| Formula | Method | Remark | Result |
|---|---|---|---|
| P21/c LaVO4(010) on P-4m2 AlInP2(112) [zincblende (110)] | r²SCAN+rVV10 with HSE06 band edges | - | valence offset (film less substrate) -3.48 eV; conduction offset (film less substrate) -0.55 eV |
| interface between amorphous BeSrO2 and 4H-SiC | r²SCAN | a learned potential made the glass | insulator density 3.771 g/cm³; insulator's optical permittivity 2.975 |
| NiAl (110)/K2NiF4-type Sr2TiO4 (001) | r²SCAN+rVV10 | this method failed a lab check: a work of adhesion's change between two substrates | work of separation 1.16 J/m²; work of adhesion (at most twice the metal's surface energy) 1.16 J/m²; contact angle 115 degrees |
| PbTiO3/KTa0.5Nb0.5O3 on KTa0.5Nb0.5O3(001) | a dielectric-dependent hybrid + SOC | this method failed a lab check: barrier for electrons | electron barrier from the first layer into the second -0.202 eV |
| monoclinic B4C (010)/tetragonal InGaSb2 (100) [zincblende (110)] stack | r²SCAN+rVV10 | - | work of separation 2.47 J/m²; shortest distance across 2.03 Å; interface dipole -0.41 eV |
| interface between amorphous Mg0.6Hf0.4O1.4 and 1L WS2 | dielectric-dependent PBE0 | a learned potential made the glass; this method failed its lab check | calculated insulator gap 6.211 eV |
| tetragonal CuAlSe2 (110)/cubic ZnSe (110) heterostructure | r²SCAN+rVV10 | - | valence offset (film less substrate) 0.72 eV |
| ScRu on InAlAs2(001) | r²SCAN | - | interface energy -0.48 J/m² |
| TiAl contact to AlGaN2 (0001) | r²SCAN with HSE06 band edges | this method failed its lab check | electron barrier 1.46 eV; hole barrier 2.73 eV |
| tetragonal InGaAs2 (100) [zincblende (110)]/cubic CaTe (100) stack | r²SCAN+rVV10 | - | work of separation 0.36 J/m²; shortest distance across 2.96 Å; interface dipole 0.73 eV |
| PbZr0.25Ti0.75O3/K0.5Na0.5TaO3 on SrTiO3(001) | a dielectric-dependent hybrid + SOC | this method failed a lab check: barrier for electrons | electron barrier from the first layer into the second 0.264 eV |
| monolayer SnS2 on TiS2 | r²SCAN+rVV10 | - | unrelaxed work of separation 0.232 J/m²; spacing 3.299 Å; work function of the contact 5.913 eV; change of vacuum level on adding the sheet -0.129 eV |